Formula  System  Functional  Zero-point vibrational energy (ZPVE) correction to the barrier height, measured from the adsorbed state [eV]  ZPE correction to the apparent activation barrier, measured from the separated reactants [eV]  Zero-point energy correction to the adsorption energy before reaction [eV]  Zero-point correction to ΔE_rxn, from the separated reactants to the separated products [eV]
low-cristobalite SiO₂(101) with 4.9 single silanol groups per square nanometre  reaction O-H* + SiMe3Cl → O-SiMe3* + HCl (first ligand exchange), slab model with a 1.63 nm² lateral cell  r2SCAN+rVV10  0.01  0.03  0.02  -0.11
hydrogen-covered silicon (001)-2×1 surface containing rebonded SB steps  reaction SiHCl3(g) + H* → SiHCl2* + HCl(g) (exchange with a surface group; the two bonds swap partners) at a surface Si atom that is rebonded to a step, slab model with a 4.73 nm² lateral cell  r2SCAN+rVV10  -0.08  -0.07  0.02  -0.05